formula & system & functional & remark & quadrupole coupling eQVzz/h of ⁶⁷Zn [MHz] & net spin on the atom (in its Voronoi cell) [electrons] \\
\hline
zinc monoxide & tin-magnesium pair (Sn$_{\mathrm{Zn}}$–Mg$_{\mathrm{Zn}}$), charge +1, spin 1/2, about Cs symmetry, nucleus: Zn with 4 O at 1.94 to 2.04 Å, 3.31 Å from the atom with the most spin, mean of 2 alike & PBEsol on HSE06 geometries & probably depends on the cell's size & 14.2 & 0.010 \\